Computed values

DFT (PBEsol) run on Rb₄RhO₄ [C2/m] (remark: doubtful) finished: hole eff. mass (directional harmonic avg.) = 5.558 m_0
DFT (PBEsol) run on BaMnSO [P2₁/m] (remark: doubtful) finished: hole eff. mass (directional harmonic avg.) = 2.899 m_0
rVV10 run on V2CdCl6 [C2/m] (remark: not the ground state; doubtful) finished: hole eff. mass (directional harmonic avg.) = 5.309 m_0
r2SCAN+D3(BJ) run on Sr₂HfSe₄ [Pbam] finished: hole eff. mass (directional harmonic avg.) = 0.501 m_0
PBEsol+U run on AgCu₂VSe₄ [P4̄2m] finished: hole eff. mass (directional harmonic avg.) = 0.612 m_0
r2SCAN meta-GGA run on CsYSTe [R3m] finished: hole eff. mass (directional harmonic avg.) = 0.456 m_0
r2SCAN meta-GGA run on Be₃ZnS₃Se [R3m] finished: hole eff. mass (directional harmonic avg.) = 0.456 m_0
AM05 run on ordered Mg₀.₈Zn₀.₂Se [R3̄m] finished: hole eff. mass (directional harmonic avg.) = 0.579 m_0
TASK run on Sn₃ZnSeTe₃ [Amm2] finished: hole eff. mass (directional harmonic avg.) = 0.114 m_0
DFT (PBEsol) run on CaH₄S₂Br₂ [C2/m] finished: hole eff. mass (directional harmonic avg.) = 1.258 m_0
rMS-RPBEl run on K₂Pd₃Se₄ [Fmmm] (remark: doubtful) finished: hole eff. mass (directional harmonic avg.) = 1.613 m_0
r2SCAN+D3(BJ) run on Ag₂ThBr₆ [P3̄1m] (remark: doubtful) finished: hole eff. mass (directional harmonic avg.) = 1.313 m_0
r2SCAN+rVV10 run on ordered YBr₂I₀.₅Cl₀.₅ [Cm] finished: hole eff. mass (directional harmonic avg.) = 1.564 m_0
HLE16 run on Ba₂LuAuO₆ [Fm3̄m] (remark: doubtful) finished: hole eff. mass (directional harmonic avg.) = 1.801 m_0
HSE12 run on BaSrSi [F4̄3m] (remark: doubtful) finished: hole eff. mass (directional harmonic avg.) = 0.616 m_0
AM05 run on KMg₄As₃ [P4/mmm] finished: hole eff. mass (directional harmonic avg.) = 0.616 m_0, G_VRH = 12.14 GPa, Hill-averaged Young's modulus = 31.66 GPa, C11 = 81.59 GPa, C12 = 13.24 GPa
rev-vdW-DF2 run on Ba5TeSe4 [Immm] finished: hole eff. mass (directional harmonic avg.) = 0.479 m_0
r2SCAN meta-GGA run on Na2ZnSnSeS3 [Cm] (remark: doubtful) finished: hole eff. mass (directional harmonic avg.) = 1.351 m_0
r2SCAN+D3(BJ)-ATM run on CsMg4SbBi2 [P4/mmm] finished: hole eff. mass (directional harmonic avg.) = 0.754 m_0
DFT (PBEsol) run on BaTeF₆ [Fm3̄m] finished: hole eff. mass (directional harmonic avg.) = 0.951 m_0, G_VRH = 13.64 GPa, Hill-averaged Young's modulus = 36.93 GPa, C11 = 107.8 GPa, C12 = 9.06 GPa
r2SCAN meta-GGA run on Li₂SiS₃ [Cc] (remark: doubtful) finished: hole eff. mass (directional harmonic avg.) = 2.277 m_0
r2SCAN meta-GGA run on BeZnCdS2Se [P21] finished: hole eff. mass (directional harmonic avg.) = 0.432 m_0, highest Γ-point phonon frequency of the simulation cell = 539.9 cm^-1, enthalpy of mixing ΔH_mix from the Cmc21 end members Be₂CdS₂Se and Zn₂CdS₂Se = 2.780 meV per atom
mBJ run on B₄P₂AsSb [Amm2] finished: hole eff. mass (directional harmonic avg.) = 0.285 m_0
DFT (PBEsol) run on LuWN3 [R3c] (remark: doubtful) finished: hole eff. mass (directional harmonic avg.) = 0.805 m_0